Calculated properties

* Ti(CH3)Cl3* → Ti(CH3)Cl2* + Cl* on Si-terminated C54-TiSi2(111) with preadsorbed CH3 at 8.8 nm⁻², 1.36 nm² cell: rev-vdW-DF2 (remark: the barrier may be too high, as the path starts above the reactants' lowest state; the surface itself rearranges; the layer rearranges into a higher form than its reference, and a lower one may exist; may include a further rebuilding of the surface) d(Ti–Cl) at the transition state for the bond being cleaved 3.33 Å, magnitude of the imaginary frequency at the transition state in the rigid-slab approximation 35 cm⁻¹, net Bader charge of the adsorbate at the transition state -0.45 e, ZPE correction to the forward barrier 0.01 eV